Q: What does PBEsol give for the screw dislocation with Burgers vector 1/2⟨111⟩ in W (tungsten) (Im-3m, cubic) (1/2⟨111⟩ dislocation, line direction ξ = ⟨111⟩, dipole supercell with cores 24 Å apart) (remark: not checked against measurements)?
A: The dislocation core energy with the core cutoff radius set to b is 0.542 eV/Å, the dislocation line energy (core + elastic) is 1.518 eV/Å, the elastic energy prefactor Kb²/(4π) of the dislocation line is 0.600 eV/Å and the volume change per unit length of dislocation is 2.1 Å³/Å.

Task: estimate the LDA result for Pca2₁ Hf₀.₂₅Zr₀.₇₅O₂ with 3.12% Ge on the cation sites (0 GPa, Zr₂₄Hf₇GeO₆₄ quasirandom supercell, single configuration, single domain, 1-axis on the long axis, 3-axis on the polarization vector as defined from cubic fluorite) (remark: not checked against measurements).
Answer: elastic constant C11 384 GPa, elastic constant C22 393 GPa, elastic constant C33 383 GPa, elastic constant C23 135 GPa, elastic constant C13 124 GPa and elastic constant C12 156 GPa

Q: What does B2GP-PLYP-D3(BJ)//ωB97X-D3(BJ) give for the gas-phase dissociative ionization e⁻ + GaH2(NHtBu) → GaH2⁺ + NHtBu + 2 e⁻ (remark: not checked against measurements)?
A: The thermodynamic threshold (T = 0 K) is 10.75 eV.

Q: What does optB88-vdW//r2SCAN+rVV10 give for tetrakis(tert-butoxo)hafnium adsorbed on a-Si₃N₄ with an areal density of 4.3 per nm² for NH₂ and 4.3 per nm² for NH (lateral cell area: 2.33 nm²) (remark: not checked against measurements; one patch of a glass that a learned potential made; the slab has a lower form)?
A: The molecular adsorption energy, E(surface + molecule) − E(surface) − E(molecule) is -1.64 eV.

Task: estimate the r2SCAN with a full core hole result for an O atom (of a hydroxyl; neighbours In at 2.14 Å (which has 6 O), In at 2.17 Å (5 O); H at 0.967 Å; 0.97 Å from the defect) at interstitial H (charge +1; as a hydroxyl; nearest metals In at 2.6 Å, In at 2.7 Å, Ga at 3.0 Å, Ga at 3.1 Å and Zn at 3.1 Å) in low-density amorphous structure of InGaZnO₄ at 5.24 grams per cubic centimetre (1 eV line broadening, absolute energy scale set by the measured peak of ZnO) (remark: such values missed their lab check; a learned potential made the glass).
Answer: E_onset (O K-edge, σ = 0.25 Mb) 532.96 eV, centroid energy of the O K-edge absorption spectrum between 528 and 548 eV 539.04 eV, 1st peak energy in O K-XANES (of 3 peaks) 534.8 eV, E_peak (O K-edge XAS, 2nd of 3 peaks) 538.6 eV and photon energy at the 3rd of 3 O K-edge absorption maxima 547.3 eV

Task: estimate the r2SCAN ΔSCF on r2SCAN+rVV10 geometries result for a Hf atom (in C9H17HfN2; bonded to 2 N and 5 C, and to 3 O of the surface) of the adsorbed product of the step HfCp(NMe2)3 → Hf(C5H5)(NMe2)2* + NMe2* on bare monoclinic-phase HfO₂ (-111) substrate (areal coverage of 0.76 per square nanometer) (remark: not checked against measurements; the product may have lower forms; less sure for a transition metal in a compound).
Answer: Hf 4f7/2 binding energy shift with respect to Hf coordinated by 3 N and 5 C in gas-phase CpHf(NMe2)3 1.21 eV, initial-state part of the Hf 4f7/2 shift (relative to Hf bonded to 3 N and 5 C in gaseous HfCp(NMe2)3) 2.19 eV and final-state (screening) part of the Hf 4f7/2 shift (relative to Hf bonded to 3 N and 5 C in gaseous HfCp(NMe2)3) -0.98 eV

Q: What does r2SCAN+rVV10 give for Al(acac)3 adsorbed on hydroxylated α-Al2O3(0001), with 15.3 bridging OH per nm² (coverage 0.73 per nm², intact)?
A: The Q_Bader(adsorbate), net is 0.02 e and the E_vac(after adsorption) − E_vac(before adsorption) is -0.46 eV.

Q: What does r2SCAN give for Ba,Ta-codoped polar orthorhombic ZrO₂ (Pca2₁) with 3.12% Ba and 6.25% Ta on the cation sites (0 GPa, Zr₂₉Ta₂BaO₆₄ quasirandom supercell, single configuration, single domain, 1-axis on the long axis, 3-axis on the polarization vector as defined from cubic fluorite) (remark: not checked against measurements)?
A: The piezo coefficient d33 is -2.2 pm/V, the piezo coefficient d31 is -6.0 pm/V, the piezo coefficient d32 is -2.7 pm/V, the piezo coefficient d15 is -3.7 pm/V, the piezo coefficient d24 is 10.4 pm/V and the effective piezoelectric coefficient d33,f of a clamped film along c is -4.72 pm/V.